Crystal & System & Method & Remark & Result \\
\hline
gaseous MoCp(CO)2(NO) & 10 Pa in 100 Pa of N2 & unimolecular rate theory on PBE0-D3(BJ) & the same calculation in ωB97M-V missed its lab check on main-group rates; a ground state's spin is unsure & log10(k$_{max}$ / s⁻¹) for total one-step unimolecular decomposition at 100 °C, with k$_{max}$ an upper bound -13.9; log10(k$_{max}$ / s⁻¹) for total one-step unimolecular decomposition at 200 °C, with k$_{max}$ an upper bound -7.1; log10(k$_{max}$ / s⁻¹) for total one-step unimolecular decomposition at 300 °C, with k$_{max}$ an upper bound -2.7; log10(k$_{max}$ / s⁻¹) for total one-step unimolecular decomposition at 400 °C, with k$_{max}$ an upper bound 0.4; lower-limit temperature for total one-step unimolecular decomposition at 0.01 s⁻¹ 320 °C \\
gaseous MoF5 & 10 Pa in 100 Pa of N2 & unimolecular rate theory on ωB97M-V//PBE0-D3(BJ) & this method missed its lab check on main-group rates; faster routes may be missing & log10(k$_{max}$ / s⁻¹) for total one-step unimolecular decomposition at 100 °C, with k$_{max}$ an upper bound -39.2; log10(k$_{max}$ / s⁻¹) for total one-step unimolecular decomposition at 200 °C, with k$_{max}$ an upper bound -25.5; log10(k$_{max}$ / s⁻¹) for total one-step unimolecular decomposition at 300 °C, with k$_{max}$ an upper bound -18.1; log10(k$_{max}$ / s⁻¹) for total one-step unimolecular decomposition at 400 °C, with k$_{max}$ an upper bound -12.9 \\
gaseous SiF3N(CH3)2 & 10 Pa in 100 Pa of N2 & unimolecular rate theory on ωB97M(2)//PBE0-D3(BJ) & the same calculation in ωB97M-V missed its lab check on main-group rates & log10(k$_{max}$ / s⁻¹) for total one-step unimolecular decomposition at 100 °C, with k$_{max}$ an upper bound -33.3; log10(k$_{max}$ / s⁻¹) for total one-step unimolecular decomposition at 200 °C, with k$_{max}$ an upper bound -22.3; log10(k$_{max}$ / s⁻¹) for total one-step unimolecular decomposition at 300 °C, with k$_{max}$ an upper bound -15.0; log10(k$_{max}$ / s⁻¹) for total one-step unimolecular decomposition at 400 °C, with k$_{max}$ an upper bound -9.9; lower-limit temperature for total one-step unimolecular decomposition at 0.01 s⁻¹ 650 °C \\
gaseous SiI3OCH(CH2N(CH3)2)(CH3) & at 10 Pa with 100 Pa N$_2$ as the bath gas & unimolecular rate theory on PBE0-D3(BJ) & the same calculation in ωB97M-V missed its lab check on main-group rates; faster routes may be missing & log10(k$_{max}$ / s⁻¹) for total one-step unimolecular decomposition at 100 °C, with k$_{max}$ an upper bound -16.2; log10(k$_{max}$ / s⁻¹) for total one-step unimolecular decomposition at 200 °C, with k$_{max}$ an upper bound -9.7; log10(k$_{max}$ / s⁻¹) for total one-step unimolecular decomposition at 300 °C, with k$_{max}$ an upper bound -5.2; log10(k$_{max}$ / s⁻¹) for total one-step unimolecular decomposition at 400 °C, with k$_{max}$ an upper bound -2.0; lower-limit temperature for total one-step unimolecular decomposition at 0.01 s⁻¹ 400 °C \\
gaseous CH2CHCHCH2 & at 10 Pa with 100 Pa N$_2$ as the bath gas & unimolecular rate theory on r2SCAN-D4//PBE0-D3(BJ) & the same calculation in ωB97M-V missed its lab check on main-group rates; faster routes may be missing & log10(k$_{max}$ / s⁻¹) for total one-step unimolecular decomposition at 100 °C, with k$_{max}$ an upper bound -37.1; log10(k$_{max}$ / s⁻¹) for total one-step unimolecular decomposition at 200 °C, with k$_{max}$ an upper bound -25.5; log10(k$_{max}$ / s⁻¹) for total one-step unimolecular decomposition at 300 °C, with k$_{max}$ an upper bound -18.0; log10(k$_{max}$ / s⁻¹) for total one-step unimolecular decomposition at 400 °C, with k$_{max}$ an upper bound -12.7; lower-limit temperature for total one-step unimolecular decomposition at 0.01 s⁻¹ 765 °C \\
gaseous MeCpH & 10 Pa in 100 Pa of N2, MeCpH: 1-methylcyclopentadiene & unimolecular rate theory on ωB97M-V//PBE0-D3(BJ) & this method missed its lab check on main-group rates; faster routes may be missing & log10(k$_{max}$ / s⁻¹) for total one-step unimolecular decomposition at 100 °C, with k$_{max}$ an upper bound -29.8; log10(k$_{max}$ / s⁻¹) for total one-step unimolecular decomposition at 200 °C, with k$_{max}$ an upper bound -19.9; log10(k$_{max}$ / s⁻¹) for total one-step unimolecular decomposition at 300 °C, with k$_{max}$ an upper bound -13.4; log10(k$_{max}$ / s⁻¹) for total one-step unimolecular decomposition at 400 °C, with k$_{max}$ an upper bound -8.8; lower-limit temperature for total one-step unimolecular decomposition at 0.01 s⁻¹ 640 °C \\
gaseous C6H6 & at 10 Pa with 100 Pa N$_2$ as the bath gas & unimolecular rate theory on ωB97M-V//PBE0-D3(BJ) & this method missed its lab check on main-group rates; faster routes may be missing & log10(k$_{max}$ / s⁻¹) for total one-step unimolecular decomposition at 100 °C, with k$_{max}$ an upper bound -48.7; log10(k$_{max}$ / s⁻¹) for total one-step unimolecular decomposition at 200 °C, with k$_{max}$ an upper bound -34.6; log10(k$_{max}$ / s⁻¹) for total one-step unimolecular decomposition at 300 °C, with k$_{max}$ an upper bound -25.5; log10(k$_{max}$ / s⁻¹) for total one-step unimolecular decomposition at 400 °C, with k$_{max}$ an upper bound -19.0 \\
gaseous CH3CCC(CH3)O & at 10 Pa with 100 Pa N$_2$ as the bath gas & unimolecular rate theory on PBE0-D3(BJ) & the same calculation in ωB97M-V missed its lab check on main-group rates; faster routes may be missing & log10(k$_{max}$ / s⁻¹) for total one-step unimolecular decomposition at 100 °C, with k$_{max}$ an upper bound -28.5; log10(k$_{max}$ / s⁻¹) for total one-step unimolecular decomposition at 200 °C, with k$_{max}$ an upper bound -18.5; log10(k$_{max}$ / s⁻¹) for total one-step unimolecular decomposition at 300 °C, with k$_{max}$ an upper bound -12.0; log10(k$_{max}$ / s⁻¹) for total one-step unimolecular decomposition at 400 °C, with k$_{max}$ an upper bound -7.5; lower-limit temperature for total one-step unimolecular decomposition at 0.01 s⁻¹ 580 °C \\